According to DFT (r2SCAN), orthorhombic Al3NiRu2 [Cmmm, No. 65] (keeping the Ru2PtAl3 lattice) has an EPC constant λ of 0.121 and an electron mean free path (EMFP) at 300 K of 28.55 nm.
At the DFT (r2SCAN) level, HfIrCuAl [F-43m] shows an EPC constant λ of 0.924 and an electron mean free path (EMFP) at 300 K of 2.319 nm.
At the DFT (r2SCAN) level, HfNb2TiN2 [Pm] shows an EPC constant λ of 0.328 and an electron mean free path (EMFP) at 300 K of 5.634 nm.
At the DFT (r2SCAN) level, orthorhombic Zr3HfC4 [Cmmm, No. 65] shows an EPC constant λ of 0.193 and an electron mean free path (EMFP) at 300 K of 20.95 nm.